Simulation summary

Task: estimate the r²SCAN+rVV10 result for a gain peak (mostly the symmetric C-H stretch of CH3 bonded to Si) in the infrared difference spectrum (after less before, reacting groups only, field normal to the surface, 20 cm-1 line width) of the step Hf-O-H* + SiMe3(NMe2) → Hf-O-SiMe3* + HNMe2 (earlier: HfCl4 binds at O-H and loses Cl as HCl, then H2O replaces the grafted group's Cl with OH, releasing HCl (three times)) on α-cristobalite SiO$_2$(101) surface with 4.9 single silanol groups per nm² (cell covering 1.6 square nanometres) (remark: such values missed their lab check in r2SCAN+rVV10; the product may have lower forms).
Answer: harmonic wavenumber 3016 cm-1

Q: What does PBEsol give for the band of the symmetric N-C stretch of CH3 bonded to N (one mode per cell) at the reacting site after the step N-Hf(NH2)(NMe2)2* + NH3 → N-Hf(NH2)2(NMe2)* + HNMe2 (earlier: Hf(NMe2)4 binds at N-H and loses NMe2 as HNMe2, then NH3 replaces the grafted group's NMe2 with NH2, releasing HNMe2) on β-Si$_3$N$_4$(0001) with NH$_2$ and NH coverages of 6.0 and 6.0 nm⁻² (cell covering 1.5 square nanometres) (remark: such values missed their lab check in r2SCAN+rVV10; another conformer than in r2SCAN+rVV10; the product may have lower forms)?
A: The harmonic wavenumber is 972 cm-1.